First-principles data

Q: What does rVV10 give for PdS6F2 (space group C2/m)?
A: The electron effective mass is 1.08 electron masses.

Task: estimate the GGA-PBEsol result for CaGeSeO6 (space group P312).
Answer: electron effective mass 0.56 electron masses

Task: estimate the DFT-LDA result for Ba2CuO2F (space group R-3m).
Answer: electron effective mass 0.91 electron masses

Task: estimate the PBEsol+D3(BJ) result for Ga2AlP2Sb (space group I-4m2).
Answer: electron effective mass 0.13 electron masses

Q: What does GGA-PBEsol give for Cs2CaMgBi2 (space group P-4m2)?
A: The electron effective mass is 0.11 electron masses.

Q: What does GGA-PBEsol give for Cd6MgTe7 (space group R3m)?
A: The electron effective mass is 0.07 electron masses.

Q: What does r²SCAN give for Rb2TaNbO6 (space group Amm2)?
A: The electron effective mass is 0.51 electron masses.

Q: What does r²SCAN give for CsInSe (space group C2/m)?
A: The electron effective mass is 0.61 electron masses.